DFT results

rev-vdW-DF2 run on F at a subsurface interstitial site of the Al/Ir-terminated IrAl(110) surface, fluorine overlayer of 9.8 atoms/nm² (5 per cell), most loosely bound atom at its most stable interstitial site 2.15–4.3 Å deep, others left adsorbed (remark: the layer reconstructs the surface, and other reconstructions may be lower; a whole plane shifted sideways, so it may depend on the slab's size; metastable, as a structure with a displaced host atom lies over 1 eV lower) finished: maximal host-lattice displacement u_max produced jointly by all F atoms in the cell = 1.50 angstrom, energy needed to deform the host lattice to accommodate all F atoms in the cell = 5.22 eV
rev-vdW-DF2 run on atomic O on the Si-terminated tetragonal MoSi2(112) surface, weakest-bound O at 4.8 atoms/nm² (4/cell), most stable site, others still adsorbed finished: maximal host-lattice displacement u_max produced jointly by all O atoms in the cell = 0.41 angstrom, energy needed to deform the host lattice to accommodate all O atoms in the cell = 1.50 eV